Calculated properties

According to r2SCAN+SOC, a (100)-oriented surface of Zr₂Zn₃ in Fdd2 (9.3 Å film) has a work function of 3.76 eV.
According to DFT-r2SCAN, a (110) film of Pt3Cu (about 10 Å thick ({100} on the underlying cubic axes), with Ti for the outermost Pt) has a work function of 4.05 eV.
According to DFT-PBEsol, a (101̄0)-oriented surface of TiCu₂ in P6/mmm (10.9 Å film) has a work function of 4.84 eV.
At the DFT-HSE06 level, a (101̄0)-oriented surface of NiWP₂ in P6₃/mmc (14.4 Å film) shows a work function of 5.05 eV.